Calculated properties

| crystal | space group | theory | λ |
|---|---|---|---|
| CsPb12 | I4/mmm | linear response in r2SCAN | 1.53 |